Relaxed structures from a DFT study of Si on Hf's site near the interface of amorphous HfO2 on amorphous InGaZn4O7

They can include metastable forms and reference structures, such as a clean host or a free molecule. Learned potentials proposed many of the starting structures, and made any amorphous part.

A periodic cell (Ga11Hf39In11O157SiZn44, charge +1, net moment 1 μB), relaxed in HSE06:
263
Lattice="11 0 0 0 11 0 0 0 26.5684" pbc="T T T"
O 4.348 8.535 0.209
O 10.894 7.024 0.574
O 2.897 6.427 0.699
In 1.523 2.385 0.846
O 9.714 9.418 0.835
O 6.751 8.882 0.924
Zn 0.212 10.675 1
Zn 7.32 7.016 1.122
O 6.162 5.444 1.303
Zn 5.917 1.69 1.412
O 1.34 4.352 1.476
Zn 2.837 8.292 1.545
O 5.142 10.89 1.528
In 7.987 10.413 1.555
O 1.815 9.858 1.711
O 10.923 1.479 1.982
Zn 4.434 5.961 1.975
Zn 10.202 7.882 2.205
Zn 3.324 10.964 2.224
O 7.87 1.334 2.265
O 2.672 1.784 2.477
Zn 5.539 9.074 2.54
O 5.485 3.106 2.623
O 8.954 4.025 2.643
Ga 9.36 2.261 2.722
Zn 6.975 4.282 2.666
O 8.462 7.15 2.761
O 4.257 7.711 2.913
Zn 1.533 5.071 3.216
O 3.512 5.314 3.614
O 0.185 6.426 3.647
O 7.092 9.868 3.573
Zn 1.032 1.758 3.719
In 3.797 3.12 3.732
O 10.306 9.073 3.918
O 4.063 10.479 4.046
In 9.124 5.603 4.083
Zn 5.854 0.165 4.4
O 1.793 3.432 4.44
Zn 8.258 8.563 4.386
O 10.025 1.785 4.464
O 7.178 4.788 4.592
Ga 3.667 6.931 4.64
O 2.25 8.264 4.635
Zn 10.213 10.848 4.722
Ga 0.462 7.866 4.773
O 5.075 1.979 5.045
O 1.34 0.218 5.12
Ga 2.8 9.946 5.195
Zn 6.433 3.273 5.43
O 8.38 7.102 5.635
O 5.135 7.291 5.698
O 10.138 4.868 5.817
Zn 1.135 4.588 5.915
Zn 6.62 6.053 6.043
Zn 9.651 2.977 6.061
O 2.48 6.006 6.237
O 9.024 10.346 6.153
O 6.117 10.78 6.394
O 0.178 7.853 6.586
Ga 1.267 1.252 6.68
O 7.852 2.34 6.714
Zn 5.482 8.906 6.694
Zn 4.762 1.231 6.789
Ga 7.793 0.432 6.946
O 0.527 2.892 6.923
O 5.433 4.402 6.851
O 3.393 9.428 6.906
In 9.566 6.476 7.278
O 2.943 1.06 7.421
Zn 10.295 9.484 7.413
Zn 3.801 5.21 7.459
Zn 2.112 7.635 7.506
O 0.249 0.186 7.778
O 7.721 5.433 7.889
In 6.687 3.562 8.342
O 6.48 8.282 8.305
O 5.34 1.935 8.527
Ga 2.787 10.403 8.504
Zn 0.703 3.775 8.723
O 10.709 5.438 8.698
O 7.85 0.197 8.764
O 3.615 6.869 8.776
O 9.531 8.285 8.793
O 2.672 4.108 8.87
O 1.623 9.005 8.894
Zn 3.42 2.325 9.219
Zn 4.765 8.325 9.358
Ga 0.389 0.796 9.518
In 6.816 6.388 9.473
Zn 5.924 0.438 9.598
O 4.347 10.201 9.613
In 7.902 9.271 9.817
O 2.201 0.706 9.867
O 10.833 2.469 9.871
O 5.385 4.913 9.965
O 7.438 3.081 10.314
Zn 8.354 1.333 10.421
In 3.303 5.559 10.368
Ga 10.316 5.857 10.414
In 0.145 8.791 10.363
O 10.334 10.693 10.472
O 8.457 6.06 10.81
O 6.273 7.942 10.771
O 4.133 2.131 11.068
O 0.601 6.958 11.082
O 7.08 10.895 11.123
Zn 5.647 3.387 11.265
In 3.558 0.032 11.548
Zn 8.482 4.215 11.561
O 9.053 8.772 11.575
O 10.486 4.51 11.692
Zn 10.877 2.616 11.828
O 2.419 4.62 12.034
O 3.846 6.991 12.023
O 1.829 9.926 12.111
O 9.211 1.549 12.218
Zn 9.434 10.558 12.272
Ga 5.352 8.014 12.355
Zn 2.841 2.738 12.496
Zn 8.258 7.263 12.463
O 4.913 9.755 12.614
Zn 2.551 8.284 12.806
Zn 0.711 5.502 12.924
Zn 6.561 10.73 13.047
O 5.281 4.083 13.065
O 1.101 1.96 13.187
Zn 3.755 5.34 13.314
O 8.216 4.042 13.435
O 3.803 1.074 13.452
O 6.499 7.254 13.57
Zn 1.106 10.974 13.612
O 6.633 1.602 13.688
Ga 8.361 2.248 13.752
O 9.503 6.666 13.82
O 1.279 7.191 13.798
O 10.37 10.05 13.923
Zn 10.633 8.166 13.983
Zn 6.657 5.032 14.106
O 7.564 9.752 14.445
Hf 4.984 2.375 14.554
O 3.186 8.869 14.631
O 3.151 3.371 14.659
O 0.203 4.371 14.682
Zn 3.717 10.67 14.927
O 9.349 1.42 15.031
O 3.375 6.03 15.03
Hf 1.239 2.742 15.178
O 1.804 0.37 15.484
Hf 9.637 5.506 15.472
O 7.556 6.028 15.529
Hf 6.933 8.021 15.551
Hf 9.153 10.444 15.64
Hf 2.159 7.517 15.707
O 5.533 4.031 15.803
O 4.809 0.998 16.023
O 8.484 3.871 16.082
O 0.192 6.946 16.169
O 8.745 8.461 16.282
O 0.056 9.682 16.499
O 7.588 0.632 16.593
Hf 3.701 4.755 16.573
O 0.019 2.25 16.663
O 5.71 9.303 16.677
O 2.202 3.457 16.946
Si 1.45 10.49 16.889
O 5.782 6.83 16.962
Hf 8.986 2.28 17.109
O 2.481 9.197 17.111
Hf 6.89 4.951 17.312
O 3.102 6.653 17.405
O 9.211 5.926 17.485
Hf 5.822 0.207 17.629
O 9.385 0.203 17.653
Hf 10.202 7.853 17.757
Hf 4.504 8.11 17.924
O 1.517 0.598 18.07
O 4.873 4.496 18.234
O 7.419 3.044 18.288
Hf 0.984 2.547 18.453
O 10.115 3.399 18.572
O 4.544 10.037 18.785
O 8.491 8.48 18.882
O 7.203 0.128 19.111
O 5.094 1.664 19.064
O 7.342 5.806 19.13
O 10.94 9.215 19.106
O 0.072 6.48 19.168
O 2.159 4.036 19.404
Hf 9.305 5.105 19.451
O 5.32 7.54 19.698
Hf 9.11 10.38 19.681
Hf 4.189 3.544 19.889
Hf 7.089 2.018 20.178
Hf 7.399 7.56 20.257
Hf 4.288 0.117 20.443
O 0.5 2.134 20.445
Hf 1.48 5.661 20.398
O 8.953 1.262 20.462
O 2.456 7.555 20.631
O 8.339 3.754 20.724
O 2.288 10.694 20.686
Hf 1.086 9.112 20.761
O 3.375 1.961 20.926
O 5.795 3.438 21.04
O 10.697 4.699 20.993
O 8.843 6.484 21.062
O 3.546 5.198 21.18
O 8.081 9.47 21.273
O 10.551 10.37 21.273
O 5.998 0.597 21.433
Hf 9.852 2.732 21.613
Hf 4.474 7.298 21.59
O 4.551 9.465 21.708
Hf 1.675 1.3 21.833
O 10.901 7.844 22.1
O 6.447 7.914 22.148
O 1.332 5.787 22.465
O 5.599 5.761 22.644
O 7.811 2.323 22.712
Hf 9.958 5.909 22.681
Hf 6.323 10.023 22.676
O 10.894 1.381 22.925
O 1.843 3.198 22.932
Hf 6.551 3.949 22.895
O 1.661 9.46 22.906
Hf 9.641 9.562 22.87
Hf 3.08 4.694 23.174
O 10.2 3.917 23.344
O 3.491 7.161 23.363
O 8.078 5.346 23.47
Hf 1.444 7.555 23.537
O 2.535 0.839 23.65
O 4.63 3.382 23.638
O 8.13 10.657 23.602
O 8.785 7.886 23.677
Hf 6.889 6.969 24.052
O 5.653 0.495 24.23
Hf 0.422 2.512 24.544
O 5.901 8.796 24.496
O 10.883 6.588 24.586
O 10.706 9.471 24.634
Hf 7.716 1.366 24.652
Hf 1.823 10.356 24.824
Hf 4.032 1.792 24.857
O 2.418 5.588 24.908
O 7.12 3.43 24.976
Zn 9.021 4.001 25.031
O 9.491 1.954 25.164
O 5.472 6.014 25.265
O 2.116 8.373 25.294
Hf 3.828 7.124 25.528
O 2.317 2.813 25.551
Hf 9.765 7.964 25.695
O 3.589 10.919 25.756
O 0.813 0.742 25.948
O 10.864 4.041 25.861
O 8.075 6.94 25.881
Hf 5.487 10.09 26.104
O 7.204 0.295 26.326
Zn 5.848 4.296 26.252
O 5.026 2.513 26.412
Hf 1.05 5.545 26.461

A periodic cell (Ga11Hf39In11O157SiZn44), relaxed in HSE06:
263
Lattice="11 0 0 0 11 0 0 0 26.5684" pbc="T T T"
O 4.378 8.585 0.166
O 10.961 7.076 0.566
O 2.935 6.455 0.679
In 1.491 2.473 0.826
O 6.77 8.93 0.927
O 9.72 9.462 0.889
Zn 0.172 10.752 1.042
Zn 7.345 7.066 1.121
O 6.168 5.513 1.333
Zn 5.922 1.747 1.41
O 1.301 4.427 1.452
Zn 2.853 8.338 1.476
O 5.161 10.943 1.527
O 1.851 9.928 1.552
In 7.991 10.465 1.581
O 10.883 1.552 2.007
Zn 4.428 6.007 1.984
Zn 3.322 0.037 2.168
Zn 10.182 7.894 2.191
O 7.837 1.388 2.301
O 2.641 1.847 2.457
Zn 5.537 9.116 2.514
O 5.427 3.179 2.586
O 8.91 4.084 2.681
Zn 6.932 4.33 2.702
Ga 9.322 2.324 2.756
O 8.445 7.208 2.785
O 4.239 7.776 2.898
Zn 1.493 5.134 3.193
O 3.471 5.384 3.618
O 7.057 9.92 3.576
Zn 1.005 1.822 3.702
In 3.758 3.182 3.722
O 0.139 6.467 3.654
O 10.278 9.134 3.914
O 4 10.558 4.015
In 9.061 5.669 4.114
Zn 5.797 0.206 4.384
O 1.75 3.498 4.431
Zn 8.232 8.645 4.428
O 9.987 1.85 4.494
O 7.112 4.85 4.62
Ga 3.634 7.011 4.618
O 2.204 8.32 4.6
Zn 10.168 10.911 4.712
Ga 0.419 7.914 4.766
O 5.038 2.05 5.03
O 1.288 0.274 5.087
Ga 2.751 10.004 5.166
Zn 6.388 3.337 5.485
O 8.295 7.161 5.661
O 5.067 7.353 5.719
O 10.065 4.933 5.844
Zn 1.068 4.662 5.903
Zn 9.591 3.038 6.084
Zn 6.546 6.114 6.082
O 8.923 10.382 6.095
O 2.406 6.067 6.264
O 6.035 10.829 6.378
Ga 1.203 1.33 6.634
O 0.096 7.896 6.564
O 7.795 2.398 6.721
Zn 4.697 1.292 6.763
Zn 5.381 8.959 6.757
Ga 7.716 0.489 6.912
O 0.488 2.975 6.923
O 5.367 4.477 6.879
O 3.334 9.476 6.872
In 9.474 6.542 7.307
Zn 10.229 9.547 7.348
O 2.873 1.1 7.37
Zn 3.731 5.287 7.488
Zn 2.024 7.647 7.531
O 0.105 0.306 7.698
O 7.625 5.522 7.973
In 6.583 3.654 8.417
O 6.359 8.332 8.377
Ga 2.703 10.445 8.445
O 5.256 2.004 8.503
O 7.73 0.247 8.721
Zn 0.674 3.859 8.72
O 10.657 5.506 8.705
O 9.416 8.367 8.719
O 1.469 9.095 8.775
O 2.636 4.142 8.883
O 3.516 6.89 8.863
Zn 3.344 2.351 9.211
Ga 0.286 0.901 9.438
Zn 4.66 8.341 9.508
Zn 5.799 0.497 9.569
In 6.738 6.449 9.605
O 4.233 10.241 9.571
O 2.091 0.766 9.794
In 7.742 9.319 9.773
O 10.805 2.573 9.887
O 5.361 4.882 10.012
In 10.965 8.918 10.246
O 10.141 10.845 10.349
Zn 8.29 1.357 10.364
O 7.381 3.118 10.378
In 3.32 5.488 10.443
Ga 10.29 5.894 10.431
O 8.446 6.101 10.84
O 6.083 7.96 10.894
O 0.569 7.089 10.968
O 4.054 2.107 11.052
O 6.967 10.952 11.061
Zn 5.579 3.334 11.358
In 3.386 0.009 11.491
O 8.959 8.835 11.456
Zn 8.432 4.273 11.617
O 10.437 4.549 11.716
Zn 10.824 2.62 11.848
O 1.613 9.829 11.773
O 2.32 4.566 12.07
O 3.727 6.906 12.061
Zn 2.094 8.002 12.096
O 9.109 1.609 12.193
Zn 9.393 10.609 12.184
Zn 2.764 2.658 12.517
Zn 8.261 7.361 12.484
O 4.739 9.766 12.536
Ga 5.16 7.958 12.634
Zn 6.388 10.766 12.903
Zn 0.626 5.506 12.969
O 5.151 4.048 13.134
O 0.959 1.843 13.262
O 3.703 0.992 13.436
O 6.553 7.004 13.442
O 8.181 4.102 13.54
Zn 1.059 10.807 13.526
O 6.476 1.634 13.604
Zn 3.527 5.206 13.563
O 1.355 7.172 13.636
Ga 8.2 2.265 13.698
O 10.226 9.987 13.811
O 9.475 6.695 13.856
Zn 6.504 5.058 14.05
Zn 10.728 8.123 14.226
O 7.223 9.608 14.298
O 3.012 3.247 14.485
Hf 4.835 2.286 14.645
O 2.215 9.752 14.607
Zn 4.075 10.321 14.607
O 0.04 4.489 14.657
O 4.624 8.279 14.682
O 9.086 1.386 14.994
Hf 1.121 2.955 15.124
O 3.16 5.931 15.324
Hf 9.334 5.41 15.402
Hf 2.478 7.907 15.36
Hf 8.798 10.301 15.353
Hf 6.543 7.865 15.499
O 7.337 5.937 15.677
O 5.307 3.853 15.929
O 4.904 0.731 15.972
O 0.531 7.652 16.028
O 8.64 8.372 16.142
O 8.364 3.798 16.205
O 0.02 2.06 16.469
O 10.583 10.135 16.458
O 7.747 0.351 16.741
O 2.048 3.586 16.894
Hf 8.964 2.083 17.041
Hf 3.607 4.931 17.018
O 5.329 6.471 16.984
O 5.973 9.065 17.023
O 2.967 8.526 17.138
O 9.786 5.998 17.31
Hf 6.687 4.62 17.381
Hf 10.245 7.977 17.482
Hf 5.902 0.051 17.665
Si 0.302 10.841 17.711
O 1.639 0.68 17.905
Hf 4.508 7.93 18.141
O 7.388 2.779 18.274
O 10.091 0.753 18.392
Hf 0.95 2.545 18.422
O 10.177 3.46 18.363
O 4.943 4.181 18.436
O 3.08 6.207 18.496
O 0.248 9.502 18.681
O 7.568 5.795 18.833
O 8.749 8.552 18.946
O 4.676 9.907 18.896
O 7.308 0.128 19.181
O 5.093 1.509 19.198
Hf 9.416 5.078 19.33
O 2.259 3.807 19.414
O 0.418 7.04 19.351
Hf 9.104 10.466 19.769
O 5.578 7.414 19.872
Hf 4.172 3.256 20.07
Hf 1.838 5.707 20.173
Hf 7.134 1.98 20.285
Hf 7.588 7.615 20.305
O 0.573 1.988 20.459
O 8.531 3.664 20.515
Hf 1.039 8.784 20.465
O 2.346 10.359 20.532
Hf 4.343 10.956 20.535
O 8.902 1.151 20.829
O 10.896 4.751 20.761
O 2.65 7.586 20.885
O 8.939 6.393 20.997
O 3.325 1.668 21.125
O 5.863 3.391 21.127
O 10.774 10.302 21.102
O 3.608 5.052 21.247
O 8.262 9.457 21.353
O 6.092 0.532 21.483
Hf 9.991 2.707 21.56
Hf 4.674 7.305 21.709
Hf 1.558 0.778 21.797
O 4.679 9.417 21.866
O 10.942 7.916 22.088
O 6.661 7.95 22.203
O 1.391 5.843 22.386
Hf 10.194 5.873 22.541
O 7.832 2.468 22.744
O 5.782 5.834 22.683
Hf 6.513 10.025 22.753
O 10.826 1.165 22.93
O 1.737 3.169 22.918
Hf 9.891 9.787 22.929
Hf 6.545 4.006 22.999
O 1.546 9.675 22.971
O 10.3 3.894 23.202
Hf 2.945 4.605 23.171
O 3.609 7.237 23.424
Hf 1.586 7.657 23.427
O 8.284 5.434 23.499
O 4.623 3.428 23.64
O 8.267 10.812 23.581
O 2.392 0.925 23.741
O 8.867 8.178 23.796
Hf 7.093 7.034 24.114
O 5.718 0.534 24.257
Hf 0.519 2.447 24.481
O 0 6.697 24.501
O 6.05 8.852 24.535
Hf 7.765 1.456 24.663
O 10.76 9.662 24.794
Hf 4.056 1.828 24.855
Zn 9.12 4.089 24.922
O 2.489 5.615 24.888
O 7.166 3.523 25.011
Hf 1.833 10.398 24.962
O 9.544 2.052 25.131
O 2.159 8.388 25.248
O 5.6 6.089 25.291
O 2.382 2.872 25.548
Hf 3.908 7.126 25.508
O 10.979 4.08 25.729
Hf 9.861 8.047 25.673
O 3.644 10.98 25.763
O 8.197 6.972 25.931
O 0.835 0.847 26.036
Hf 5.548 10.143 26.093
O 7.265 0.356 26.34
Zn 5.89 4.357 26.285
O 5.072 2.562 26.386
Hf 1.094 5.606 26.398

A periodic cell (Ga11Hf39In11O157SiZn44), relaxed in HSE06:
263
Lattice="11 0 0 0 11 0 0 0 26.5684" pbc="T T T"
O 4.375 8.603 0.173
O 10.93 7.089 0.557
O 2.938 6.48 0.663
In 1.478 2.469 0.852
O 6.776 8.94 0.884
O 9.713 9.475 0.852
Zn 0.188 10.742 1.024
Zn 7.334 7.066 1.072
O 6.158 5.511 1.309
Zn 5.913 1.736 1.388
Zn 2.83 8.343 1.449
O 1.328 4.437 1.467
In 7.985 10.471 1.549
O 5.135 10.934 1.537
O 1.817 9.907 1.656
Zn 4.411 6.001 1.945
O 10.89 1.535 2.017
Zn 3.311 0.011 2.212
Zn 10.174 7.91 2.172
O 7.837 1.368 2.317
O 2.639 1.826 2.476
Zn 5.537 9.105 2.458
O 5.456 3.15 2.611
Ga 9.326 2.303 2.748
O 8.923 4.064 2.65
Zn 6.943 4.327 2.661
O 8.442 7.178 2.753
O 4.247 7.769 2.876
Zn 1.505 5.114 3.215
O 3.485 5.366 3.606
O 7.056 9.885 3.56
Zn 1.009 1.784 3.726
In 3.766 3.157 3.714
O 0.136 6.433 3.665
O 10.272 9.095 3.913
In 9.086 5.631 4.087
O 3.991 10.525 4.063
Zn 5.799 0.166 4.373
O 1.761 3.466 4.436
Zn 8.211 8.567 4.359
O 9.981 1.815 4.487
O 7.14 4.804 4.597
Ga 3.667 7.004 4.563
O 2.212 8.272 4.621
Zn 10.152 10.874 4.692
Ga 0.421 7.88 4.766
O 5.029 2.002 5.034
O 1.278 0.225 5.112
Ga 2.741 9.957 5.202
Zn 6.388 3.288 5.426
O 8.327 7.118 5.636
O 5.082 7.302 5.692
O 10.073 4.872 5.841
Zn 1.067 4.586 5.912
Zn 6.573 6.066 6.042
Zn 9.582 2.981 6.078
O 8.944 10.383 6.119
O 2.377 5.989 6.281
O 6.033 10.783 6.381
O 0.108 7.868 6.574
Ga 1.203 1.241 6.679
O 7.781 2.344 6.726
Zn 5.396 8.916 6.703
Zn 4.672 1.236 6.758
O 5.395 4.418 6.849
Ga 7.703 0.441 6.932
O 0.464 2.881 6.924
O 3.313 9.404 6.913
In 9.518 6.468 7.282
Zn 10.191 9.492 7.341
O 2.873 1.018 7.42
Zn 3.738 5.19 7.423
Zn 2.03 7.57 7.527
O 0.201 0.152 7.773
O 7.695 5.413 7.902
O 6.387 8.254 8.302
In 6.602 3.548 8.362
O 5.25 1.917 8.513
Ga 2.696 10.351 8.516
O 7.745 0.17 8.745
Zn 0.691 3.787 8.706
O 10.746 5.497 8.725
O 9.407 8.288 8.719
O 2.66 4.025 8.846
O 3.553 6.787 8.796
O 1.551 8.931 8.917
Zn 3.349 2.24 9.254
Zn 4.672 8.25 9.374
Ga 0.332 0.801 9.505
In 6.795 6.346 9.492
Zn 5.783 0.414 9.577
O 4.251 10.129 9.63
In 7.73 9.243 9.779
O 2.134 0.654 9.875
O 10.833 2.489 9.858
O 5.395 4.82 9.962
In 10.923 8.771 10.23
O 7.39 3.038 10.313
Zn 8.23 1.264 10.399
In 3.336 5.404 10.36
O 10.229 10.705 10.407
Ga 10.33 5.817 10.455
O 8.462 6.044 10.804
O 6.166 7.862 10.765
O 4.082 2.031 11.12
O 6.9 10.845 11.088
O 0.534 7.042 11.156
Zn 5.626 3.292 11.329
O 8.93 8.754 11.477
Zn 8.426 4.204 11.552
In 3.499 10.907 11.614
O 10.442 4.492 11.726
Zn 10.813 2.588 11.813
O 2.317 4.562 11.99
O 3.772 6.848 11.969
O 9.131 1.502 12.146
O 1.759 9.836 12.087
Zn 2.186 7.975 12.195
Zn 9.389 10.512 12.203
Ga 5.28 7.834 12.379
Zn 2.744 2.66 12.461
Zn 8.307 7.235 12.502
O 4.754 9.53 12.685
Zn 6.334 10.656 12.991
O 5.236 4.036 13.081
Zn 0.509 5.585 13.058
O 1.007 1.89 13.17
O 8.11 3.99 13.409
Zn 3.61 5.169 13.371
O 3.801 0.82 13.545
O 6.493 7.076 13.54
O 6.523 1.538 13.584
Zn 1.038 10.909 13.579
Ga 8.241 2.2 13.653
O 9.632 6.595 13.763
O 1.472 7.329 13.83
O 10.283 9.984 13.837
Zn 6.598 5.002 14.136
Zn 10.695 8.137 14.222
O 7.346 9.625 14.325
O 3.086 3.202 14.417
Hf 4.906 2.285 14.56
O 0.183 4.481 14.729
O 9.222 1.417 14.941
Hf 1.179 2.84 15.123
O 3.335 5.859 15.109
Zn 3.733 10.557 15.139
O 1.769 0.013 15.403
Hf 8.896 10.409 15.401
Hf 9.627 5.598 15.633
O 7.589 5.974 15.588
Hf 6.896 7.91 15.559
O 3.86 8.707 15.73
O 5.444 3.942 15.834
Hf 2.267 7.473 15.773
O 0.195 7.149 15.99
O 4.901 0.953 16.077
O 8.774 8.378 16.08
O 8.559 3.957 16.285
O 0.02 2.164 16.514
O 10.548 10.156 16.594
O 7.766 0.498 16.674
O 2.192 3.448 16.845
Hf 3.685 4.765 16.774
O 5.688 6.671 16.881
Si 1.148 10.512 16.869
O 6.163 9.218 16.963
Hf 9.016 2.163 17.098
O 1.639 8.97 17.156
Hf 6.808 4.746 17.363
O 3.073 6.622 17.529
O 9.61 6.163 17.586
Hf 5.985 0.199 17.663
Hf 10.366 8.1 17.673
Hf 4.637 8.097 17.832
O 1.626 0.611 17.937
O 7.369 2.897 18.261
O 10.293 3.68 18.399
O 4.897 4.377 18.359
Hf 0.851 2.423 18.462
O 9.942 1.129 18.552
O 4.53 10.03 18.651
O 8.631 8.64 18.823
O 7.465 5.819 18.958
O 10.942 9.527 19.012
O 5.096 1.602 19.14
O 7.328 0.197 19.171
O 0.454 7.01 19.333
O 2.194 3.945 19.355
Hf 9.372 5.142 19.407
O 5.485 7.589 19.668
Hf 9.27 10.604 19.684
Hf 4.139 3.346 19.992
Hf 7.549 7.71 20.2
Hf 7.139 2.01 20.281
Hf 4.284 0.024 20.398
Hf 1.64 5.661 20.352
O 0.548 2.078 20.538
Hf 1.037 8.862 20.496
O 2.333 10.418 20.51
O 8.49 3.67 20.555
O 2.653 7.536 20.7
O 10.802 4.816 20.9
O 8.856 1.139 20.973
O 3.28 1.737 21.014
O 8.919 6.533 20.999
O 5.813 3.427 21.094
O 3.558 5.089 21.2
O 8.283 9.501 21.298
O 10.842 10.425 21.262
O 6.006 0.586 21.432
Hf 9.932 2.724 21.637
Hf 4.594 7.364 21.567
O 4.627 9.466 21.724
Hf 1.535 0.821 21.806
O 6.587 8.014 22.113
O 10.95 7.968 22.105
O 1.368 5.9 22.422
O 5.7 5.877 22.6
Hf 10.075 5.97 22.614
Hf 6.419 10.084 22.679
O 7.765 2.482 22.773
Hf 9.741 9.773 22.858
O 10.844 1.281 22.984
O 1.769 3.299 23
Hf 6.513 4.05 22.96
O 1.737 9.662 22.967
Hf 3.012 4.711 23.176
O 10.246 3.96 23.274
O 3.571 7.264 23.349
O 8.174 5.443 23.44
Hf 1.543 7.702 23.478
O 8.168 10.777 23.623
O 2.384 0.995 23.73
O 4.624 3.472 23.665
O 8.852 8.073 23.706
Hf 7.004 7.067 24.018
O 5.665 0.556 24.239
Hf 0.517 2.522 24.503
O 10.961 6.689 24.534
O 5.95 8.863 24.487
Hf 7.729 1.484 24.662
O 10.757 9.6 24.678
Hf 4.024 1.866 24.853
O 2.474 5.678 24.894
Hf 1.823 10.428 24.911
O 7.154 3.558 25.015
Zn 9.086 4.082 24.968
O 9.51 2.054 25.148
O 5.557 6.092 25.231
O 2.146 8.424 25.29
Hf 3.901 7.18 25.47
O 2.368 2.895 25.603
Hf 9.824 8.045 25.645
O 3.614 -0.001 25.758
O 10.942 4.1 25.796
O 8.14 7.002 25.867
O 0.819 0.842 26.027
Hf 5.514 10.167 26.064
Zn 5.867 4.374 26.253
O 7.199 0.402 26.353
O 5.055 2.577 26.391
Hf 1.087 5.619 26.415
